Calculated properties

compound & space group & method & N(E) within ~0.4 eV of EF [states/eV per atom] \\
\hline
WSi2C3 & P3m1 & DFT (PBE) & 0.273 \\